Simulation summary

When the (110) surface of Co3Zn (P4/mmm) (8.9 Å film) is calculated with LDA, the work function is 4.95 eV. We ran HSE06 on the Cl_Se defect in a sheet of PtSe2 (dopant: Cl, 7.14%) (remark: doubtful) and found that its work function is 4.50 eV. When the (10-10) surface of Sc4IrCu2Zn (R-3m) (6.6 Å film) is calculated with PBEsol, the work function is 3.46 eV. We ran r2SCAN on a (110)-oriented Nb2RuTe4 surface (C2/m) (7.1 Å slab) and found that its work function is 4.79 eV. When a (010)-oriented La3Al2Sn2 surface (Immm) (9.1 Å slab) is calculated with PBEsol, the work function is 3.46 eV. We ran r2SCAN on the (010) surface of Fe2Pt2Pd5 (C2/m) (7.6 Å film) and found that its work function is 4.84 eV. We ran MGGAC on the (001) surface of TiTaGe (I4/mmm) (7.1 Å film) and found that its work function is 3.69 eV. We ran r2SCAN+SOC on a (110)-oriented NbWMo2 surface (F-43m) (9.0 Å slab) and found that its work function is 4.59 eV. When a (010) film of AuAsTe (about 8 Å thick (on the ordered crystal's own axes), with Bi for the outermost As) is calculated with r2SCAN, the work function is 4.34 eV. When a (100)-oriented HfTi4MoN6 surface (C2/m) (13.6 Å slab) is calculated with r2SCAN, the work function is 3.41 eV. When a (100)-oriented LaRhNiP2 surface (P4/nmm) (6.1 Å slab) is calculated with HISS (remark: doubtful), the work function is 3.84 eV. We ran r2SCAN+D3(BJ) on a (11-20)-oriented Pt3Cu4 surface (R3m) (6.7 Å slab) and found that its work function is 4.68 eV. When a (110)-oriented ScZr4Cu surface (P4/mmm) (8.9 Å slab) is calculated with HSE06, the work function is 3.45 eV. When a thin film exposing the (110) face of RhPt4 (slab thickness ca. 9 Å, Miller indices {210} in the underlying cubic lattice, Pd substitution at the outermost Pt positions) is calculated with r2SCAN, the work function is 4.92 eV. We ran v2-sregTM on a (110)-oriented TiCo2Sn surface (P4/mmm) (8.7 Å slab) (remark: doubtful) and found that its work function is 4.46 eV. We ran r2SCAN on a (100)-oriented In3BiSe surface (P2_1/m) (6.5 Å slab) and found that its work function is 4.24 eV.